DFT results

Q: What does r2SCAN+rVV10 give for Cd3S2Cl2 (space group I213)?
A: The calculated density is 4.72 g/cm3, the formation energy ΔEcp relative to the most competing phases is 74 meV/atom and the cohesive energy is 2.79 eV atom⁻¹.

Task: estimate the DFT (r2SCAN) result for Ta5Ge3B (space group P63/mcm).
Answer: calculated density 13.81 g/cm3, formation energy ΔEcp relative to the most competing phases 12 meV/atom, cohesive energy 6.90 eV atom⁻¹ and D(EF) 0.43 per eV per atom

Task: estimate the r2SCAN+rVV10 result for K2AgVSe4 (space group Fddd, orthorhombic).
Answer: calculated density 4.10 g/cm3 and cohesive energy 3.58 eV atom⁻¹

Q: What does r2SCAN+U give for Al3VO6 (space group P-1)?
A: The calculated density is 3.84 g/cm3 and the formation energy ΔEcp relative to the most competing phases is 29 meV/atom.

Q: What does DFT (r2SCAN) give for Tl2TiO3 (space group Pnma)?
A: The calculated density is 7.22 g/cm3, the formation energy ΔEcp relative to the most competing phases is -49 meV/atom and the cohesive energy is 4.97 eV atom⁻¹.

Task: estimate the DFT (r2SCAN) result for Ba5Zr4O12 (space group I4/mmm).
Answer: calculated density 6.07 g/cm3, formation energy ΔEcp relative to the most competing phases 55 meV/atom, cohesive energy 6.56 eV atom⁻¹ and D(EF) 0.06 per eV per atom

Task: estimate the DFT (r2SCAN) result for SrPtO3 (space group R-3, rhombohedral).
Answer: calculated density 7.80 g/cm3, formation energy ΔEcp relative to the most competing phases 103 meV/atom and cohesive energy 4.82 eV atom⁻¹

Task: estimate the DFT (r2SCAN) result for HfNb2Al2C2 (space group P-3m1, trigonal).
Answer: calculated density 7.30 g/cm3, formation energy ΔEcp relative to the most competing phases 164 meV/atom, cohesive energy 6.51 eV atom⁻¹ and D(EF) 0.33 per eV per atom

Task: estimate the DFT (r2SCAN) result for CsPt5Ga8 (space group P4/mbm, tetragonal).
Answer: calculated density 9.65 g/cm3, formation energy ΔEcp relative to the most competing phases 193 meV/atom, cohesive energy 4.12 eV atom⁻¹ and D(EF) 0.37 per eV per atom

Q: What does DFT (LDA) give for Hf4HgCd2TlN2 (space group C2/m, monoclinic)?
A: The calculated density is 13.50 g/cm3, the formation energy ΔEcp relative to the most competing phases is 5 meV/atom and the D(EF) is 0.37 per eV per atom.

Task: estimate the r2SCAN+rVV10 result for HgZn6O7 (space group P21).
Answer: calculated density 6.81 g/cm3, formation energy ΔEcp relative to the most competing phases 30 meV/atom and cohesive energy 3.66 eV atom⁻¹

Q: What does DFT (r2SCAN) give for SrRh6As4 (space group P-6m2, hexagonal)?
A: The calculated density is 9.58 g/cm3, the formation energy ΔEcp relative to the most competing phases is 15 meV/atom, the cohesive energy is 4.85 eV atom⁻¹ and the D(EF) is 0.48 per eV per atom.

Task: estimate the DFT (r2SCAN) result for ilmenite-type CuVO3 (space group R-3, rhombohedral).
Answer: calculated density 5.47 g/cm3, formation energy ΔEcp relative to the most competing phases -4 meV/atom and cohesive energy 5.33 eV atom⁻¹

Q: What does DFT (PBEsol) give for Rh5AgSn2 (space group I41/amd)?
A: The calculated density is 11.69 g/cm3, the formation energy ΔEcp relative to the most competing phases is 45 meV/atom and the D(EF) is 0.62 per eV per atom.

Task: estimate the DFT (r2SCAN) result for ordered Cu3Ga0.75Al0.25 (space group Im-3m, cubic).
Answer: calculated density 8.55 g/cm3, formation energy ΔEcp relative to the most competing phases 11 meV/atom, cohesive energy 3.80 eV atom⁻¹ and D(EF) 0.29 per eV per atom

Task: estimate the DFT (r2SCAN) result for Zr4Ru2N (space group Fd-3m, cubic).
Answer: calculated density 8.17 g/cm3, formation energy ΔEcp relative to the most competing phases 64 meV/atom, cohesive energy 6.66 eV atom⁻¹ and D(EF) 0.37 per eV per atom